First-principles data

Compound  Space group  System  Theory  Remark  Result
amorphous multicomponent oxide with In, Ga and Zn cations in a mole ratio of 3:2:1  -  Ga atom (bonded to 5 O at 1.86 to 1.98 Å), quenched, defect-free, sample ID 7  HSE06 on r2SCAN geometries  such values missed their lab check; a learned potential made the glass; the sign means little, as η is near 1  quadrupole coupling C_Q of ⁷¹Ga 8.8 MHz
4H-silicon carbide  P6$_3$mc  O at an interstitial site adjacent to Ga at the Si position, 4H polytype, charge 0, Cs symmetry, local vibrational mode: the 2nd highest of 2, mostly of atoms other than the defect's O  r²SCAN  -  share of the mode's kinetic energy (on a C 1.36 Å from the defect's O) 0.77; share of the mode's kinetic energy (on a nearby Si, the higher in share of 2 such) 0.10; share of the mode's kinetic energy (on a nearby Si, the lower in share of 2 such) 0.10
alpha-alumina  R$\bar{3}$c  O-site vacancy adjacent to Ga at the Al position, spin-polarized, total moment 0 μB at charge state +2 and 1 μB at charge state +1, not the lowest-energy structure but a metastable one at charge state +1  HSE  one charge is never the lowest (negative U); such values missed their lab check  emission width at 0 K (electron capture at charge +2) 0.73 eV; emission width at 0 K (hole capture at charge +1) 0.73 eV
hexagonal gallium nitride  -  Zn at the Ga position adjacent to As at the N position, q = -1  r²SCAN  -  Bader charge of N (mean over 3 atoms 2.5 Å from the defect's centre) -1.60 e; Bader charge of Ga (mean over 3 atoms 2.9 Å from the defect's centre) 1.39 e; Bader charge of Ga (one atom 3.0 Å from the defect's centre) 1.63 e; Bader charge of N (one atom 3.2 Å from the defect's centre) -1.61 e; Bader charge of Ga (mean over 2 atoms 3.2 Å from the defect's centre) 1.62 e; Bader charge of Ga (mean over 2 atoms 3.3 Å from the defect's centre) 1.62 e
aqueous HF$_2$⁻ etching of the Si-O bond of Si(CH$_3$)$_2$-O in the ring cluster Si(CH$_3$)$_2$O(SiH$_2$O)$_3$ (model of a low-k organosilicate dielectric)  -  associative attack at 1 molar etchant, with 3 more water molecules included explicitly  r2SCAN-D4/SMD//B3LYP-D4  this method missed its lab check; in ωB97M-V/SMD it lies below a neighboring minimum, so is no barrier from that side  Gibbs energy of the second transition state relative to the separated reactants (Si-O breaks and H transfer, 25 °C) 65.4 kJ/mol
cubic ordered AlSb$_{0.75}$As$_{0.25}$  P$\bar{4}$3m  Cr at an interstitial site, alloy with ordered site occupancies  DD-RSH-CAM  -  distance from the Cr atom to its nearest neighbour, Al (charge +2) 2.84 Å; distance from the Cr atom to its nearest neighbour, Al (charge +1) 2.80 Å
HfO$_2$/SiO$_2$/Si(001)  -  O vacancy (charge +2; 2.6 Å into the amorphous SiO2 from the SiO2/HfO2 interface nearest the channel's lower face; nearest its centre are Hf at 2.3 Å, O at 2.6 Å and O at 2.6 Å) in a stack  PBEsol on HSE06 geometries  atoms' shifts narrowly missed their lab check; one small model of the interface; includes a wider rearrangement of the stack; atoms move off their sites  initial-state Si 2p binding-energy shift caused by the defect (one atom 3.8 Å from the defect's centre, the lower in value of 2 sorts there) 0.41 eV; initial-state Si 2p binding-energy shift caused by the defect (one atom 3.8 Å from the defect's centre, the higher in value of 2 sorts there) 0.66 eV; initial-state O 1s binding-energy shift caused by the defect (one atom 3.8 Å from the defect's centre) 0.62 eV; initial-state Si 2p binding-energy shift caused by the defect (one atom 3.9 Å from the defect's centre) 0.49 eV
a 2-atom Cu cluster on bare C54-TiSi2(001)  -  lowest form found, including any reaction with the surface  GGA-PBEsol  the same calculation in r2SCAN+rVV10 missed its lab check; it reacts with the surface, and a lower structure may well be missing; the thin slab distorts; the surface is metastable, as it has a lower form  energy per atom relative to the bulk metal -0.46 eV; binding energy per atom against free atoms (positive if bound) 4.54 eV
reaction MoCp2Cl2* + O* → MoCpCl2* + cyclo[CH(O)CHCHCHCH]* on Mo(110) precovered with 9.1 O per nm²  -  A = 1.75 nm²  r2SCAN+rVV10//rev-vdW-DF2  the same calculation in rev-vdW-DF2 missed its lab check on clean surfaces' barriers; the barrier may be far too high, as the path may not begin at the reactant's lowest pose; only an estimate, as no saddle converged  activation barrier from the separately adsorbed reactants 1.07 eV
tetragonal hafnium silicate (HfSiO$_4$)  I4$_1$/amd  P at the Si position adjacent to B at the Si position, charge +1, spin 1/2, about Cs symmetry, nucleus: Hf with 8 O at 2.07 to 2.34 Å, 3.91 Å from the atom with the most spin  HSE  the isotropic part lacks core polarization  principal ¹⁷⁷Hf hyperfine value (smallest in size) -2.35 MHz; principal ¹⁷⁷Hf hyperfine value (middle in size) -3.01 MHz; principal ¹⁷⁷Hf hyperfine value (largest in size) -3.09 MHz
zinc-blende boron nitride  -  H at an interstitial site adjacent to C at the B position, charge 0, C3v symmetry, local vibrational mode: the 2nd highest of 2, a bend or wag of H across its bonds to C and N, 2-fold degenerate  PBEsol at r2SCAN's lattice  -  harmonic wavenumber 1511 cm-1
(101)-oriented α-cristobalite SiO$_2$ with a single-silanol surface concentration of 4.9 × 10¹⁴ cm⁻²  -  Br atom (in BrHOSb; bonded to Sb) of the adsorbed product of the step O-SbBr2* + H2O → O-SbBr(OH)* + HBr (earlier: SbBr3 binds at O-H and loses Br as HBr), surface concentration Γ = 0.61 nm⁻²  r2SCAN ΔSCF on r2SCAN+rVV10 geometries  not checked against measurements; the product may have lower forms  initial-state part of the Br 3d5/2 shift (relative to Br bonded to Sb in gaseous SbBr3) 0.30 eV
H/Ge(110) at a coverage of one H on every top-layer Ge atom  -  etch step (*Ge)(*GeH)2Ge• + ClF3(g) → (*Ge)(*GeH)2GeF + ClF2(g) (the dangling bond taking F from ClF3), in-plane cell area of 1.36 nm²  HSE06-D3(BJ)//r2SCAN+rVV10 with a ωB97M-V cluster correction  not checked against measurements; other bonds change too  reaction energy (from the separated reactants to the adsorbed products, before desorption) -5.25 eV
bixbyite In2O3  Ia-3  Zn on In's site next to a vacancy of In, on the In site with 6 O neighbours at a mean 2.18 Å and the In site with 6 O neighbours at a mean 2.19 Å, net spin 4 μB at charge +2 and 3 μB at charge +1  r²SCAN  the same atoms are lower as another defect; the spin is unsure; one charge would lose its carrier to a band; the host also self-traps holes; such barriers missed their lab check, and real ones can be far lower  classical capture barrier from the configuration-coordinate curves (hole capture at charge +1) 0.18 eV
monoclinic zirconia  -  Y at the Zr position adjacent to C at the O position, charge 0, at a 3-fold site of O, C1 symmetry, local vibrational mode: the only one, mainly a stretch of O-C  HSE06 at r2SCAN's lattice  its lab check passed, but had no case like this  harmonic wavenumber 943 cm-1
MgO  Fm-3m  Na on Mg's site next to a vacancy of Mg, charge +1, spin 2, about C2v symmetry, nucleus: O with 5 Mg at 2.06 to 2.09 Å, 3.04 Å from the atom with the most spin, mean of 2 alike  DD-PBE0 on HSE06 geometries  -  isotropic ¹⁷O hyperfine coupling a -5.67 MHz; axial ¹⁷O hyperfine coupling b (A∥ = a + 2b) -4.36 MHz; quadrupole coupling eQVzz/h of ¹⁷O -1.28 MHz; net spin on the atom (in its Voronoi cell) 0.139 electrons